We ran a photovoltaic cell's simulation (drift-diffusion, with HSE06's gap and AMSET on r2SCAN's bands) on zinc-blende AlP [F-43m] and found that its solar cell efficiency is 0 %. We ran a photovoltaic cell's simulation (drift-diffusion, with G0W0's gap and AMSET on r2SCAN's bands) on AlCdSbS [No. 29] (light: sun, lifetime: 1, gap: G0W0, bands: semilocal) and found that its solar cell efficiency is 14.2 %, its open-circuit voltage (V<sub>OC</sub>) in sunlight is 1.34 V, its short-circuit current density J<sub>sc</sub> normalized to solar irradiance is 126 mA/W and its fill factor under solar illumination is 84 %. We ran a photovoltaic cell's simulation (drift-diffusion, with HSE06's gap and AMSET on r2SCAN's bands) on TaCuS<sub>3</sub> [No. 62] and found that its solar cell efficiency is 11.37 %, its fill factor under solar illumination is 69 %, its short-circuit current density J<sub>sc</sub> normalized to solar irradiance is 355 mA/W and its open-circuit voltage (V<sub>OC</sub>) in sunlight is 0.46 V. We ran a photovoltaic cell's simulation (drift-diffusion, with HSE06's gap and AMSET on r2SCAN's bands) on SbAsSe3 [Pnma] and found that its solar cell efficiency is 6.41 %, its fill factor under solar illumination is 60 %, its short-circuit current density J<sub>sc</sub> normalized to solar irradiance is 357 mA/W and its open-circuit voltage (V<sub>OC</sub>) in sunlight is 0.30 V.